Computed values

r2SCAN+rVV10 predicts that SiH(NMe2)3 adsorbed on W(110), with half a layer of O in threefold hollows (2×1) (coverage 0.88 per nm², intact) (remark: at best metastable, as a reacted form is lower in r2SCAN+rVV10) has a shortest bond from adsorbate N to surface W of 2.29 Å, a shortest bond from adsorbate Si to surface O of 1.82 Å, a largest change in Si-N bond length on adsorption of 0.234 Å, a largest change in C-N bond length on adsorption of 0.041 Å and a largest change in C-H bond length on adsorption of -0.013 Å.